{"formula": "amorphous InGaZnO4 of low density (5.53 g/cm³)", "case": "Ga atom (bonded to 4 O at 1.81 to 1.86 Å) (the highest in coupling of 3 such), defect-free, quenched sample 1", "xc": "LAK on r2SCAN geometries", "remark": "such values missed their lab check; a learned potential made the glass", "quadrupole interaction constant C_Q of the ⁷¹Ga nucleus [MHz]": 12.6}
{"formula": "amorphous In-Ga-Zn oxide (In:Ga:Zn = 1:3:2)", "case": "Ga atom (bonded to 4 O at 1.84 to 1.91 Å), defect-free, quenched sample 3", "xc": "LAK on r2SCAN geometries", "remark": "such values missed their lab check; a learned potential made the glass", "quadrupole interaction constant C_Q of the ⁷¹Ga nucleus [MHz]": 8.4}
{"formula": "amorphous In-Ga-Zn oxide (In:Ga:Zn = 2:1:2)", "case": "Ga atom (bonded to 4 O at 1.82 to 1.92 Å), defect-free, quenched sample 1", "xc": "r2SCAN with semicore states", "remark": "such values missed their lab check; a learned potential made the glass", "quadrupole interaction constant C_Q of the ⁷¹Ga nucleus [MHz]": 18.5}
{"formula": "amorphous In-Ga oxide (In:Ga = 1:5)", "case": "Ga atom (bonded to 5 O at 1.90 to 1.98 Å), defect-free, quenched sample 2", "xc": "LAK on r2SCAN geometries", "remark": "such values missed their lab check; a learned potential made the glass", "quadrupole interaction constant C_Q of the ⁷¹Ga nucleus [MHz]": 22.8}
{"formula": "amorphous oxide with a metal composition of In:Ga:Zn = 1:1:4", "case": "Ga atom (neighbours O at 1.83, 1.86, 1.87 and 1.90 Å; nearest metal In at 3.08 Å; 2.41 Å from the defect) at interstitial H (charge +1; as a hydroxyl; nearest metals Ga at 2.4 Å, Zn at 2.6 Å, In at 2.6 Å, Ga at 3.1 Å and Ga at 3.5 Å)", "xc": "r²SCAN", "remark": "such values missed their lab check; a learned potential made the glass; the sign means little, as η is near 1", "quadrupole interaction constant C_Q of the ⁷¹Ga nucleus [MHz]": -15.8, "η (EFG)": 0.96}
{"formula": "a-Ga-Zn-O (cation ratio Ga:Zn = 1:2)", "case": "Ga atom (bonded to 4 O; to 5 O without the defect; 2.09 Å from the defect) at an O vacancy (charge +2; the missing O was bonded to 1 Ga and 3 Zn; nearest metals Ga at 2.1 Å, Zn at 2.2 Å, Zn at 2.4 Å, Zn at 3.1 Å and Zn at 3.1 Å)", "xc": "r²SCAN", "remark": "such values missed their lab check; a learned potential made the glass", "quadrupole interaction constant C_Q of the ⁷¹Ga nucleus [MHz]": 18.4, "η (EFG)": 0.56}
{"formula": "amorphous Ga2O3", "case": "Ga atom (bonded to 4 O and 1 H; to 5 O without the defect; 1.82 Å from the defect) at an O vacancy holding two H (charge +2; as one H on metal and a hydroxyl; the missing O was bonded to 3 Ga; nearest metals Ga at 1.8 Å, Ga at 1.9 Å, Ga at 2.4 Å, Ga at 3.1 Å and Ga at 3.5 Å)", "xc": "r²SCAN", "remark": "such values missed their lab check; a learned potential made the glass", "quadrupole interaction constant C_Q of the ⁷¹Ga nucleus [MHz]": 32.5, "η (EFG)": 0.86}
{"formula": "a-Ga-Zn-O (cation ratio Ga:Zn = 2:1)", "case": "Ga atom (bonded to 4 O at 1.83 to 1.91 Å) (the higher in coupling of 2 such), defect-free, melt-quenched sample 2", "xc": "LAK on r2SCAN geometries", "remark": "such values missed their lab check; a learned potential made the glass", "quadrupole interaction constant C_Q of the ⁷¹Ga nucleus [MHz]": -14.5}
{"formula": "amorphous oxide with a metal composition of In:Ga:Zn = 1:3:6", "case": "Ga atom (bonded to 4 O at 1.81 to 1.92 Å) (the lower in coupling of 2 such), defect-free, melt-quenched sample 4", "xc": "r²SCAN", "remark": "such values missed their lab check; a learned potential made the glass; the sign means little, as η is near 1", "quadrupole interaction constant C_Q of the ⁷¹Ga nucleus [MHz]": -23.9, "η (EFG)": 0.94}
{"formula": "amorphous oxide with a metal composition of In:Ga:Zn = 4:2:3", "case": "Ga atom (bonded to 4 O at 1.85 to 1.92 Å) (the lower in coupling of 2 such), defect-free, melt-quenched sample 2", "xc": "HSE06 on r2SCAN geometries", "remark": "such values missed their lab check; a learned potential made the glass", "quadrupole interaction constant C_Q of the ⁷¹Ga nucleus [MHz]": -21.6}
{"formula": "a-In-Ga-O (cation ratio In:Ga = 1:1)", "case": "Ga atom (bonded to 4 O; 3.02 Å from the defect) at interstitial H (charge -1; as H on metal; nearest metals Ga at 1.6 Å, In at 1.9 Å, Ga at 2.7 Å, In at 2.9 Å and Ga at 3.0 Å)", "xc": "r²SCAN", "remark": "such values missed their lab check; a learned potential made the glass; usually not the lowest form at this charge", "quadrupole interaction constant C_Q of the ⁷¹Ga nucleus [MHz]": -20.8, "η (EFG)": 0.67}
{"formula": "amorphous oxide with a metal composition of In:Ga:Zn = 2:3:1", "case": "Ga atom (bonded to 4 O at 1.84 to 2.00 Å), defect-free, melt-quenched sample 1", "xc": "r²SCAN", "remark": "such values missed their lab check; a learned potential made the glass; the sign means little, as η is near 1", "quadrupole interaction constant C_Q of the ⁷¹Ga nucleus [MHz]": -18.1, "η (EFG)": 0.96}
{"formula": "amorphous oxide with a metal composition of In:Ga:Zn = 2:2:1", "case": "Ga atom (bonded to 6 O; 3.55 Å from the defect) at interstitial H (charge -1; as H on metal; nearest metals Zn at 1.8 Å, In at 1.8 Å, Ga at 2.5 Å, Ga at 3.1 Å and In at 3.2 Å)", "xc": "r²SCAN", "remark": "such values missed their lab check; a learned potential made the glass; usually not the lowest form at this charge", "quadrupole interaction constant C_Q of the ⁷¹Ga nucleus [MHz]": -22.7, "η (EFG)": 0.18}
{"formula": "amorphous oxide with a metal composition of In:Ga:Zn = 1:2:1", "case": "Ga atom (bonded to 4 O; 2.93 Å from the defect) at an O vacancy (charge +2; the missing O was bonded to 2 Ga and 1 Zn; nearest metals Zn at 2.1 Å, Ga at 2.7 Å, Ga at 2.9 Å, Ga at 3.3 Å and Ga at 3.3 Å)", "xc": "r²SCAN", "remark": "such values missed their lab check; a learned potential made the glass; includes a lasting rearrangement of the glass", "quadrupole interaction constant C_Q of the ⁷¹Ga nucleus [MHz]": -34.0, "η (EFG)": 0.49}
{"formula": "amorphous oxide with a metal composition of In:Ga:Zn = 2:1:1", "case": "Ga atom (bonded to 4 O at 1.84 to 1.86 Å), defect-free, melt-quenched sample 3", "xc": "r²SCAN", "remark": "such values missed their lab check; a learned potential made the glass", "quadrupole interaction constant C_Q of the ⁷¹Ga nucleus [MHz]": -10.0, "η (EFG)": 0.83}
{"formula": "amorphous In-Ga-Zn oxide (In:Ga:Zn = 3:1:1)", "case": "Ga atom (bonded to 5 O; 2.96 Å from the defect) at interstitial H (charge -1; as a hydroxyl; nearest metals Zn at 2.3 Å, Zn at 2.5 Å, In at 2.5 Å, In at 2.8 Å and Ga at 3.0 Å)", "xc": "HSE06 on r2SCAN geometries", "remark": "such values missed their lab check; a learned potential made the glass; metals trap two of the electrons, and in HSE06 such forms are almost never as stable as charge +1; includes a lasting rearrangement of the glass", "quadrupole interaction constant C_Q of the ⁷¹Ga nucleus [MHz]": -16.6}
{"formula": "a-In-Ga-O (cation ratio In:Ga = 3:1)", "case": "Ga atom (neighbours O at 1.82, 1.83 and 1.83 Å; H at 1.54 Å; nearest metal Ga at 2.87 Å; 1.54 Å from the defect) at an O vacancy holding two H (charge 0; as two H on metals; the missing O was bonded to 1 In and 2 Ga; nearest metals Ga at 1.9 Å, Ga at 2.0 Å, In at 2.3 Å, In at 3.2 Å and Ga at 3.2 Å)", "xc": "LAK on r2SCAN geometries", "remark": "such values missed their lab check; a learned potential made the glass", "quadrupole interaction constant C_Q of the ⁷¹Ga nucleus [MHz]": -12.2, "η (EFG)": 0.23}
{"formula": "amorphous oxide with a metal composition of In:Ga:Zn = 3:2:1", "case": "Ga atom (bonded to 4 O; 3.31 Å from the defect) at an O vacancy (charge 0; the missing O was bonded to 2 In and 1 Ga; nearest metals In at 1.8 Å, In at 2.3 Å, Ga at 2.6 Å, Ga at 3.0 Å and Ga at 3.3 Å)", "xc": "HSE06 on r2SCAN geometries", "remark": "such values missed their lab check; a learned potential made the glass; it may ionize in a larger cell", "quadrupole interaction constant C_Q of the ⁷¹Ga nucleus [MHz]": 24.9}
{"formula": "amorphous oxide with a metal composition of In:Ga:Zn = 5:1:3", "case": "Ga atom (bonded to 4 O; 3.77 Å from the defect) at an O vacancy (charge +2; the missing O was bonded to 2 In, 1 Ga and 1 Zn; nearest metals In at 2.3 Å, In at 2.3 Å, Zn at 2.5 Å, Ga at 2.9 Å and In at 3.3 Å)", "xc": "r²SCAN", "remark": "such values missed their lab check; a learned potential made the glass; the structure isn't a minimum in HSE06; includes a lasting rearrangement of the glass; the sign means little, as η is near 1", "quadrupole interaction constant C_Q of the ⁷¹Ga nucleus [MHz]": 17.8, "η (EFG)": 0.99}
{"formula": "amorphous oxide with a metal composition of In:Ga:Zn = 3:1:2", "case": "Ga atom (bonded to 4 O and 1 H; to 5 O without the defect; 2.16 Å from the defect) at interstitial H (charge -1; as H on metal; nearest metals In at 1.8 Å, Ga at 2.2 Å, Zn at 2.3 Å, In at 3.1 Å and In at 3.3 Å)", "xc": "HSE06 on r2SCAN geometries", "remark": "such values missed their lab check; a learned potential made the glass; usually not the lowest form at this charge", "quadrupole interaction constant C_Q of the ⁷¹Ga nucleus [MHz]": 20.4}
{"formula": "amorphous In-Ga-Zn oxide (In:Ga:Zn = 2:1:3)", "case": "Ga atom (bonded to 5 O at 1.87 to 2.08 Å), defect-free, quenched sample 1", "xc": "HSE06 on r2SCAN geometries", "remark": "such values missed their lab check; a learned potential made the glass", "quadrupole interaction constant C_Q of the ⁷¹Ga nucleus [MHz]": -11.1}
{"formula": "amorphous oxide with a metal composition of In:Ga:Zn = 1:4:1", "case": "Ga atom (bonded to 4 O; 3.57 Å from the defect) at an O vacancy holding two H (charge +2; as one H on metal and a hydroxyl; the missing O was bonded to 1 In and 2 Ga; nearest metals Ga at 1.6 Å, Ga at 2.0 Å, In at 2.6 Å, Ga at 3.2 Å and Ga at 3.3 Å)", "xc": "HSE06 on r2SCAN geometries", "remark": "such values missed their lab check; a learned potential made the glass", "quadrupole interaction constant C_Q of the ⁷¹Ga nucleus [MHz]": 14.7}
{"formula": "amorphous Ga-Zn oxide (Ga:Zn = 5:1)", "case": "Ga atom (bonded to 5 O; 3.59 Å from the defect) at interstitial H (charge +1; as a hydroxyl; nearest metals Ga at 2.5 Å, Zn at 2.6 Å, Ga at 2.8 Å, Ga at 3.4 Å and Zn at 3.5 Å)", "xc": "HSE06 on r2SCAN geometries", "remark": "such values missed their lab check; a learned potential made the glass; includes a lasting rearrangement of the glass; the sign means little, as η is near 1", "quadrupole interaction constant C_Q of the ⁷¹Ga nucleus [MHz]": 20.0}
{"formula": "amorphous oxide with a metal composition of In:Ga:Zn = 1:1:2", "case": "Ga atom (bonded to 4 O; 3.77 Å from the defect) at an O vacancy (charge +2; the missing O was bonded to 1 In and 3 Zn; nearest metals Zn at 2.0 Å, Zn at 2.0 Å, Zn at 2.3 Å, In at 2.4 Å and In at 3.3 Å)", "xc": "r²SCAN", "remark": "such values missed their lab check; a learned potential made the glass; includes a lasting rearrangement of the glass", "quadrupole interaction constant C_Q of the ⁷¹Ga nucleus [MHz]": -3.0, "η (EFG)": 0.51}